{"formula": "L12 Pt3Pb", "xc": "PBEsol with the coupling to phonons, with spin-orbit coupling", "linear specific heat coefficient including spin-orbit effects [mJ/(mol K²)]": 4.44}